Calculated properties

Crystal; Symmetry; System; experiment; Functional; Remark; Result
La4Sb3; I-43d; -; -; r2SCAN; -; incompressibility 58 GPa
Na2 O2 Zn1; #14; -; -; HSE06; -; calculated E_g 3.12 eV
MgV2O3; Immm; -; -; r2SCAN+U; -; calculated E_g 2.06 eV
O12 Sc1 Y7; #24; -; -; r2SCAN; -; "density 4.91 g cm⁻³; decomposition energy ΔE_d (compound minus competing phases) 16 meV atom⁻¹; cohesive energy of the solid 7.20 eV/atom"
Ba2 O6 Sb1 Yb1; #225; -; -; r2SCAN; -; max. atomic moment 0.93 μ_B
Ag1 S2 Sb1; #15; -; Ag1 S2 Sb1 (phase not stated): band gap = 1.72 eV; HSE06; -; calculated E_g 1.16 eV
S1 Sb2 Te2; #6; -; -; HSE06; -; calculated E_g 0.97 eV
Bi1 K1 O6 Ti2; #25; -; K0.5Bi0.5TiO3 (alloy, tetragonal, P4mm): density = 5.77 g/cm³ (ceramic, 298 K, X-ray density, powder XRD Rietveld); r2SCAN+U; -; density 5.60 g cm⁻³
Cu1 Na2 P1; #63; -; -; r2SCAN; -; "shear modulus μ 23 GPa; Young's modulus 58 GPa"
Cu2 Mg1 O4; #166; -; -; r2SCAN+rVV10; -; "max. atomic moment 0.93 μ_B; magnetic polarization J 0.00 T; energy advantage of parallel spin alignment over the best alternative arrangement -13.3 meV per magnetic atom"
Hg5 K2; #127; -; -; r2SCAN; -; net spin moment 0.00 μB/atom
F6 Hg2 Sn1; #148; -; -; HSE06; -; calculated E_g 4.18 eV
As1 Dy1 S1; #62; -; -; r2SCAN; 4f moments left out; net spin moment 0.00 μB/atom
Cl1 F5 Fe2; #44; element: Fe; -; r2SCAN+U (U by linear response); -; band-gap energy from the r²SCAN meta-GGA corrected only by its own linear-response Hubbard U 3.12 eV
CsCl-type SrS; -; -; -; HSE06; -; net spin moment 0.00 μB/atom
Ni1 O3 Tc1; #161; -; -; r2SCAN; -; "density 6.57 g cm⁻³; decomposition energy ΔE_d (compound minus competing phases) 22 meV atom⁻¹; cohesive energy of the solid 5.33 eV/atom"